DFT results

1. rhombohedral C3Hf2OZr2 (R-3m): HSE06 hybrid DFT volume 12.5 Å³ per atom
2. orthorhombic Co6HfSi6TiZr (Fmm2): r2SCAN meta-GGA volume 13.0 Å³ per atom